Calculated properties

Q: What does SOGGA11-X give for ordered Cs₀.₅Na₀.₅HI₂ [I422]?
A: The computed minimum direct energy gap is 5.438 eV.

Task: estimate the r2SCAN meta-GGA result for CdCaBaAs₂ [Cmc2₁] (keeping the BaCaCdSb₂ lattice).
Answer: computed Eg 0.66 eV

Q: What does DFT (PBEsol) give for GeSi9 [R3m]?
A: The mean atomic volume is 20.3 Å³/atom.

Task: estimate the rVV10 result for AlPtRuMg [F4̄3m].
Answer: mean atomic volume 14.7 Å³/atom

Q: What does HSE06 hybrid DFT give for NbWPt2 [Pmmm] (remark: doubtful: it includes the strain energy of another functional's geometry)?
A: The formation enthalpy is -0.49 eV/atom.

Q: What does r2SCAN+D4 give for CsGaAsH [P3m1] (on the lattice of CsGaPH)?
A: The computed Eg is 1.72 eV.

Q: What does DFT-LDA give for MoTeS₄ [P2/m]?
A: The magnetization M is 0.07 Bohr magnetons per atom.

Q: What does r2SCAN meta-GGA give for NbRh2Al3 [P4/mmm] (-2% biaxial strain in the (001) plane)?
A: The minimum optical phonon frequency ω_min at the Γ point (imaginary modes negative) is 118.6 cm-1.